| Formula | Symmetry | System | Functional | Result |
|---|---|---|---|---|
| (1 0 1) BiIn2S4 surface | Imma | In termination above In and 4 S and, on the other side, In termination above 4 S | r2SCAN+rVV10 | avg. surface energy γs 0.27 J m-2; mean tensile surface stress τ (in-plane average) 1.4 N/m |
| Ca2VO4Cl | Pbcm | Ca vacancy (Vac_Ca), Wyckoff 4d, x = 0.36, y = 0.53, z = 0.25, most favourable chemical potentials for this defect | r2SCAN with HSE06 band edges | defect formation energy with EF halfway between the VBM and CBM 1.92 eV |
| (0 3 1) RbLi6(BO3)2F surface | Pnma | 0.5 F (out of Li2B2O2F) termination above a half-occupied layer of Rb, 0.5 Li (out of 2 Li), 1.5 Li (out of 2 Li), a half-occupied layer of Rb, O, LiO, O, Li2B2O2F0.5 (out of Li2B2O2F) and LiO | r2SCAN | offset of occupied surface levels above the VB edge 0.74 eV; E_CBM − ESS (lowest unoccupied surface state) 0.85 eV; isotropic surface stress f (tensile positive) 0.0 N/m |
| (0 1 0) FeMo3S4 surface | P-1 | FeS termination above S | r2SCAN | surface formation energy 0.40 J m-2 |